DFT results

- the third transition state in the aqueous cleavage of the Ga-As bond of Ga(OH)2(H2O)-AsH2 (a cluster model of GaAs) by HF, 2 further explicit waters, etchant at 1 mol/L, a path on which the metal first binds the new group; at this point: Ga-As breaks: B3LYP-D4/C-PCM Ga–As distance to the leaving group 3.645 Å, magnitude of the imaginary vibrational frequency 51 cm⁻¹